crystal  space group  system  functional  remark  defect formation energy [eV]
ordered HfSe1.5Te0.5  Pm  neutral O at an interstitial site, 24-atom cell, from the pure elements  r2SCAN+D3(BJ)  doubtful  -2.14
Cs2CaSe2  C2/c  neutral O at an interstitial site, 30-atom cell, from the pure elements  HSE06  doubtful: it includes the strain energy of another functional's geometry  -1.17
RhPtCu2  P4/mmm  neutral Rh vacancy defect, 32-atom cell, from the pure elements  PBEsol  -  0.88
YRhAl4Ge2  R-3m  neutral antisite Rh on the Ge sublattice, 32-atom cell, from the pure elements  HSE06  doubtful: it includes the strain energy of another functional's geometry  0.12
Ru3Ge7  Im-3m  neutral Ge vacancy defect (4-fold site), 40-atom cell, Ge-rich  PBEsol  -  2.47
Sc3Pd12Sb  P4/mmm  neutral Pd vacancy defect (site 2 of 5), 32-atom cell, from the pure elements  PET-MAD-S 1.6 (machine-learned potential)  -  1.08
Mn4C  Pm-3m  neutral Mn vacancy defect (14-fold site), 40-atom cell, C-rich  PBEsol  doubtful: a reported test of magnetic order or of stability may not show what is said of it  1.73
SrPb3Ti4O12  Amm2  neutral Pb vacancy defect (site 1 of 3), 40-atom cell, from the pure elements  PBEsol  -  4.00
La2Au3Al4Si2  Cmmm  neutral B at an interstitial site, 33-atom cell, from the pure elements  r²SCAN  -  1.42
TiTaCo2Al4  P4mm  neutral antisite Co on the Al sublattice (next to 4 Co and 4 Ta), 32-atom cell, from the pure elements  PBEsol  -  0.71
CsNaPtAs2  C2/c  neutral Cs vacancy defect, 30-atom cell, from the pure elements  SOGGA11  doubtful: it includes the strain energy of another functional's geometry  0.55
NbCr  Pm-3m  neutral Cr vacancy defect, 32-atom cell, Cr-rich  r2SCAN-L  doubtful: it includes the strain energy of another functional's geometry  1.77